DFT results

crystal	space group	method	result	experimental value
CoTiAs2O6	P21/c	r2SCAN+U	total magnetic moment per atom 0.00 μ_B/atom	-
Hg5Te6Tl2	C2/c	DFT (r2SCAN)	E_form -0.17 eV/atom	-
CsKNaSb	P-3m1	HSEsol	calculated min. direct gap 1.02 eV; calculated band gap in the presence of spin-orbit coupling 0.84 eV; density 3.27 g/cm^3; energy above the lowest-energy combination of other phases 0 meV atom⁻¹	-
PbF2	Fm-3m	r2SCAN+rVV10	density 7.94 g/cm^3; energy above the lowest-energy combination of other phases 13 meV atom⁻¹; cohesion energy 4.18 eV/atom	density 7.763 g/cm³ (fluorite, single crystal, 291 K); PbF2 (phase not stated): cohesive energy 244.2 kcal/mol